Calculated properties

Au4 Ca3 Y1 (#229), neutral O interstitial defect (O_i), 32 atoms per supercell by PBEsol → D(E) averaged from about 0.4 eV below to about 0.4 eV above E_F 0.568 states/eV per atom
B1 Fe6 Ga2 (#157), neutral Ga-site vacancy (V_Ga), 27 atoms per supercell by BEEF-vdW → D(E) averaged from about 0.4 eV below to about 0.4 eV above E_F 0.690 states/eV per atom, DOS spin polarization near E_F -43.11 %, maximum spin magnetic moment on a single atom 2.552 μB